[r2SCAN+rVV10] Cs2NaTl3Br6 (C2/m): mean Bader charge (Cs) = 0.82 e, mean Bader charge (Na) = 0.89 e, mean Bader charge (Tl) = 0.67 e, mean Bader charge (Br) = -0.76 e
[DFT-r2SCAN] Mg2Ag2Ga3 (C2/m): mean Bader charge (Mg) = 1.55 e, mean Bader charge (Ag) = -1.10 e, mean Bader charge (Ga) = -0.30 e
[r2SCAN+rVV10] PdRuBr6 (C2/m): mean Bader charge (Pd) = 0.51 e, mean Bader charge (Ru) = 1.05 e, mean Bader charge (Br) = -0.26 e
[r2SCAN+rVV10] Ag3Pt3Te8 (R-3m): mean Bader charge (Ag) = 0.09 e, mean Bader charge (Pt) = -0.36 e, mean Bader charge (Te) = 0.10 e
[DFT-r2SCAN] Ca(AsF6)F (P-1): mean Bader charge (Ca) = 1.73 e, mean Bader charge (As) = 3.29 e, mean Bader charge (F) = -0.72 e
[DFT-r2SCAN] MgTa4Se8 (C2/m): mean Bader charge (Mg) = 1.68 e, mean Bader charge (Ta) = 1.56 e, mean Bader charge (Se) = -0.99 e
[r2SCAN+rVV10] RaSr2As2 (P-3m1): mean Bader charge (Ra) = 1.36 e, mean Bader charge (Sr) = 1.37 e, mean Bader charge (As) = -2.05 e
[r2SCAN+U] TbMn2O5 (Pbam): mean Bader charge (Tb) = 2.24 e, mean Bader charge (Mn) = 1.91 e, mean Bader charge (O) = -1.21 e
[DFT-r2SCAN] K2B6H6 (Fm-3m): mean Bader charge (K) = 0.86 e, mean Bader charge (B) = 0.40 e, mean Bader charge (H) = -0.68 e
[DFT-r2SCAN] ThCu3Al2 (Cmmm): mean Bader charge (Th) = 1.63 e, mean Bader charge (Cu) = -1.00 e, mean Bader charge (Al) = 0.68 e
[DFT-r2SCAN] ErPO4 (I41/amd): mean Bader charge (Er) = 2.31 e, mean Bader charge (P) = 3.89 e, mean Bader charge (O) = -1.55 e
[DFT-r2SCAN] NbGa2 (Pnma): mean Bader charge (Nb) = 0.75 e, mean Bader charge (Ga) = -0.37 e